Simulation summary

According to HSE06 + SOC, electrons in BaPtTeO6 [P312] has a thermoelectric power at 900 K and a carrier density of 1e+18 cm⁻³ of -759 μV K⁻¹, a thermoelectric power at 900 K and a carrier density of 1e+19 cm⁻³ of -561 μV K⁻¹, a thermoelectric power at 900 K and a carrier density of 1e+20 cm⁻³ of -365 μV K⁻¹ and a thermoelectric power at 900 K and a carrier density of 1e+21 cm⁻³ of -181 μV K⁻¹.

According to HSE06 + SOC, electrons in half-Heusler TiIrAs [F-43m] has a thermoelectric power at 900 K and a carrier density of 1e+18 cm⁻³ of -681 μV K⁻¹, a thermoelectric power at 900 K and a carrier density of 1e+19 cm⁻³ of -487 μV K⁻¹, a thermoelectric power at 900 K and a carrier density of 1e+20 cm⁻³ of -318 μV K⁻¹ and a thermoelectric power at 900 K and a carrier density of 1e+21 cm⁻³ of -190 μV K⁻¹.

At the r²SCAN + SOC level, free carriers (electrons) in Ta2O5 [Pmma] shows a thermoelectric power at 900 K and a carrier density of 1e+18 cm⁻³ of -644 μV K⁻¹, a thermoelectric power at 900 K and a carrier density of 1e+19 cm⁻³ of -447 μV K⁻¹, a thermoelectric power at 900 K and a carrier density of 1e+20 cm⁻³ of -258 μV K⁻¹ and a thermoelectric power at 900 K and a carrier density of 1e+21 cm⁻³ of -116 μV K⁻¹.

According to HSE06 + SOC, electrons in RhPSe [P213] has a thermoelectric power at 900 K and a carrier density of 1e+18 cm⁻³ of -841 μV K⁻¹, a thermoelectric power at 900 K and a carrier density of 1e+19 cm⁻³ of -643 μV K⁻¹, a thermoelectric power at 900 K and a carrier density of 1e+20 cm⁻³ of -445 μV K⁻¹ and a thermoelectric power at 900 K and a carrier density of 1e+21 cm⁻³ of -250 μV K⁻¹.

At the HSE06 + SOC level, free carriers (electrons) in Zn2SiO4 [I-42d] shows a thermoelectric power at 900 K and a carrier density of 1e+18 cm⁻³ of -508 μV K⁻¹, a thermoelectric power at 900 K and a carrier density of 1e+19 cm⁻³ of -312 μV K⁻¹ and a thermoelectric power at 900 K and a carrier density of 1e+20 cm⁻³ of -135 μV K⁻¹.

At the r²SCAN + SOC level, free carriers (electrons) in ordered Ba0.5Ca0.5O [Pnma] shows a thermoelectric power at 900 K and a carrier density of 1e+18 cm⁻³ of -611 μV K⁻¹, a thermoelectric power at 900 K and a carrier density of 1e+19 cm⁻³ of -414 μV K⁻¹, a thermoelectric power at 900 K and a carrier density of 1e+20 cm⁻³ of -224 μV K⁻¹ and a thermoelectric power at 900 K and a carrier density of 1e+21 cm⁻³ of -100 μV K⁻¹.

At the r²SCAN + SOC level, free carriers (electrons) in GaMg2BiO6 [R3] shows a thermoelectric power at 900 K and a carrier density of 1e+18 cm⁻³ of -518 μV K⁻¹, a thermoelectric power at 900 K and a carrier density of 1e+19 cm⁻³ of -322 μV K⁻¹ and a thermoelectric power at 900 K and a carrier density of 1e+20 cm⁻³ of -146 μV K⁻¹.

According to r²SCAN + SOC, hole carriers in MoLu2O6 [C2/c] has a thermoelectric power at 900 K and a carrier density of 1e+18 cm⁻³ of 727 μV K⁻¹, a thermoelectric power at 900 K and a carrier density of 1e+19 cm⁻³ of 529 μV K⁻¹, a thermoelectric power at 900 K and a carrier density of 1e+20 cm⁻³ of 330 μV K⁻¹ and a thermoelectric power at 900 K and a carrier density of 1e+21 cm⁻³ of 130 μV K⁻¹.